alpha-alumina, complex of an oxygen monovacancy and zinc incorporated on the aluminum sublattice (V_O–Zn_Al), charge 0, spin 1/2, about C1 symmetry, nucleus: Al with 5 O at 1.83 to 1.95 Å, 3.09 Å from the atom with the most spin by DD-PBE0 on HSE06 geometries → quadrupole coupling constant C_Q(²⁷Al) 7.10 MHz, integrated spin magnetization in the atom's Voronoi volume 0.197 electrons
wurtzite aluminum nitride (P6_3mc, hexagonal), complex of oxygen incorporated on the nitrogen sublattice and carbon incorporated on the nitrogen sublattice (O_N–C_N), charge -1, spin 1/2, about Cs symmetry, nucleus: Al with 4 N at 1.86 to 1.91 Å, 3.11 Å from the atom with the most spin, mean of 2 alike by r²SCAN on HSE06 geometries (remark: this charge is never the stable one) → quadrupole coupling constant C_Q(²⁷Al) -3.22 MHz, integrated spin magnetization in the atom's Voronoi volume 0.011 electrons
bixbyite yttrium oxide, complex of a hydrogen interstitial and aluminum incorporated on the yttrium sublattice (H_i–Al_Y), charge 0, spin 1/2, on the Y site with 6 O at a mean 2.28 Å, about C1 symmetry, nucleus: Al with 4 O at 1.85 to 1.89 Å, part of the defect, 4.0 Å from the atom with the most spin by HSE06 (remark: this charge is never the stable one) → quadrupole coupling constant C_Q(²⁷Al) -3.45 MHz, EFG asymmetry (V_xx − V_yy)/V_zz 0.24, integrated spin magnetization in the atom's Voronoi volume 0.000 electrons